Computed values

Compound, Space group, System, Functional, Remark, Average volume per atom [Å^3/atom]
CsRbPb2I6, P4/mmm, -, PET-MAD-S 1.6 (machine-learned potential), -, 50.9
Bi6TeSe5, "P3m1, #156", -, optB88-vdW, -, 32.5
SnZnSe2, "P-6m2, #187", -, LDA, -, 29.0
SrAl2SnO6, "P4/mmm, #123", -, PBE, -, 10.6
Mn2FePtNi4, Pmm2, -, r2SCAN, doubtful, 12.2
YSc2In3N6, "C2/m, #12", +1% biaxial strain in the (010) plane, PBEsol, -, 12.5
SnGeSiS6, "Cc, #9", -, LDA, -, 22.4
ordered Ge0.2Si0.8C, "Cm, #8", -, PET-OMat-S (machine-learned potential), -, 10.8
Cd4NiO5, "R-3m, #166", -, PBE+U, -, 12.8
RuIr, "Pm-3m, #221", -, TPSS, -, 14.6
Er2CH2, "I-4m2, #119", -, PET-OMat-S (machine-learned potential), -, 21.0
HfSnO4, Pmma, -3% biaxial strain in the (100) plane, r²SCAN+D3(BJ)-ATM, -, 19.5